Computed values

W<sub>6</sub>IrAl intermetallic (Pm-3), substitutional Hg on the Al site, 1/4 substitution by SCAN → electronic density of states near the Fermi level (within about 0.4 eV) 0.717 states/eV per atom
BaGeAs, (11-20)-oriented film, approximately 9 Å thick, with P on the outermost As sites by DFT (PBEsol) → electron work function 3.1 eV
ZnBF<sub>5</sub> (C2/c) by r2SCAN meta-GGA → computed maximum gap around the Fermi energy 6.081 eV, computed E<sub>LUMO</sub> − E<sub>HOMO</sub> 6.081 eV
TiNb2 (I4/mmm), (101) surface, 12.4 Å film by DFT (PBEsol) → electronic density of states near the Fermi level (within about 0.2 eV) 1.236 states/eV per atom
ZrTi<sub>4</sub>Co intermetallic (P4/mmm), substitutional Hf on the Zr site, 1/4 substitution by DFT (PBEsol) → lattice parameter along the a axis 2.953 Å, unit-cell edge length c 11.09 Å, average bond length at the dopant site (12 nearest neighbors) 3.014 Å, volume change per atom -0.164 %
CaB<sub>2</sub>SiO<sub>6</sub> (R-3), substitutional S on the O site, 4.17% S substitution by GW (G0W0 from HSE06) → computed maximum gap around the Fermi energy 7.535 eV, computed E<sub>LUMO</sub> − E<sub>HOMO</sub> 7.535 eV
iron cobalt germanide (Fe<sub>6</sub>CoGe) (C2/m) by DFT (PBEsol) → net magnetic moment μ 1.9 μB/atom
Th3P4-type Th<sub>3</sub>Sb<sub>4</sub>, substitutional Ge on the Sb site, 1/16 substitution by HSE06 hybrid DFT → computed E<sub>LUMO</sub> − E<sub>HOMO</sub> 0.000 eV
Ba<sub>4</sub>Ag<sub>2</sub>Ga intermetallic (R-3m), substitutional Pb on the Ag site, 1/8 substitution by r2SCAN+SOC (remark: doubtful: it includes the strain energy of another functional's geometry) → substitutional energy -1.0 eV
TiTaMo<sub>2</sub> intermetallic (P4/mmm), substitutional vanadium on the Ta site, 1/8 substitution by r2SCAN meta-GGA → lattice parameter along the a axis 4.501 Å, unit-cell edge length c 3.167 Å, average bond length at the dopant site (8 nearest neighbors) 2.699 Å, volume change per atom -0.942 %
silver zinc fluoride (Ag<sub>2</sub>ZnF<sub>5</sub>) (Cmcm), (001) face, t<sub>film</sub> = 10.6 Å by DFT (PBEsol) → electron work function 6.9 eV
zirconium nickel silicide (ZrNiSi) (Imm2), neutral interstitial Zr, relative to the pure elements, supercell of 24 atoms by HSE06 hybrid DFT (remark: doubtful: it includes the strain energy of another functional's geometry) → formation enthalpy 4.2 eV